DFT results

formula; symmetry; functional; volume [Å³ per atom]
TiFePt2; Fmmm, no. 69; PBEsol; 14.0